Compound; Case; Theory; Remark; Result
Co diffusion along the Σ27 (115)[1-10] symmetric tilt grain boundary in fcc Cu; -; DFT-r2SCAN; "this method missed its lab check; may depend on the cell's width"; "activation energy in the easiest direction minus the bulk value -0.52 eV; Qgb,min − Q_bulk + E_seg -0.53 eV"
Nb diffusion along the coincidence-site-lattice interface between Cu(111) and β-Si3N4(0001); coincidence-site match of 9:1 surface cells, θ = 0°, Si3N4 strain -0.3%, -0.3%; DFT-r2SCAN; "this method missed its lab check; an idealized interface; may depend on the cell's width"; "activation energy in the easiest direction minus the bulk value -0.21 eV; Qgb,min − Q_bulk + E_seg -0.95 eV"
Ir self-diffusion along the coincidence interface of Ir(111) with bcc Ta(110); CSL-type match of 6:5 surface cells, in-plane rotation 19.5°, Ta strain 0.8% and -1.3%; RPBE; "the same calculation in r2SCAN missed its lab check; an idealized interface; metastable, as the host can rebuild around the defect; the defect probably lies lower away from the interface; may depend on the cell's width"; activation energy in the easiest direction minus the bulk value -1.34 eV
Cu diffusion along the coincidence interface of Ru(0001) with bcc Ta(110); CSL-type match of 6:5 surface cells, in-plane rotation 19.5°, Ta strain 0.2% and -1.8%; RPBE; "the same calculation in r2SCAN missed its lab check; an idealized interface; metastable, as the host can rebuild around the defect; may depend on the cell's width"; "activation energy in the easiest direction minus the bulk value -1.12 eV; Qgb,min − Q_bulk + E_seg -1.59 eV"
GB diffusion of Se in the Σ5 (210)[001] symmetric tilt GB of fcc Ag; -; DFT-PBEsol; "the same calculation in r2SCAN missed its lab check; may depend on the cell's width"; "activation energy in the easiest direction minus the bulk value -0.61 eV; Qgb,min − Q_bulk + E_seg -1.08 eV"
Ti diffusion along the Σ5 (310)[001] symmetric tilt grain boundary in fcc Al; -; DFT-r2SCAN; "this method missed its lab check; may depend on the cell's width"; "activation energy in the easiest direction minus the bulk value -0.79 eV; Qgb,min − Q_bulk + E_seg -0.91 eV"